Computed values

With r2SCAN shifted to the HSE06 gap, we obtain for NaLi2(NH)(NH2) (space group Pm) a n(0) of 1.71, an ε∞ of 2.93, a n at 589 nm of 1.77, a long-wavelength Δn of 0.047, a birefringence at a wavelength of 589 nm of 0.086 and a direct absorption onset at α = 1 μm⁻¹ of 2.84 eV. Calculations on ScBiSr₂O₆ (space group #14) with r2SCAN shifted to the HSE06 gap yield a n(0) of 2.02, an ε∞ of 4.08, a n at 589 nm of 2.08, a long-wavelength Δn of 0.011, a birefringence at a wavelength of 589 nm of 0.012 and an Abbe value of 24.